Computed values

Crystal; Space group; Method; Incompressibility [GPa]
Lu4AlSiNO8; P21/c; HSE; 153